Calculated properties

We ran harmonic transition-state theory on RPBE//rev-vdW-DF2 on the reaction W(CH3)* → W* + CH3* on Si-terminated tetragonal WSi2(112) precovered with 14.5 Si per nm² (periodic surface cell of 1.24 square nanometres) (remark: the surface itself rearranges; the search may have missed a lower arrangement of the layer) and found that its log10 of the forward rate coefficient in s⁻¹ at 200 °C is 3.2, its log10 of the forward rate coefficient in s⁻¹ at 300 °C is 4.8 and its log10 of the forward rate coefficient in s⁻¹ at 400 °C is 5.9.
When the [TeOF4]²⁻ anion in water (sq. pyramidal, singlet) is calculated with ωB97M-V/SMD//B3LYP-D4 with no outer waters, the IAO net charge q(Te) is 2.13 e, the mean q_IAO per F ligand is -0.74 e and the net charge on the oxo O atom from IAO population analysis is -1.16 e.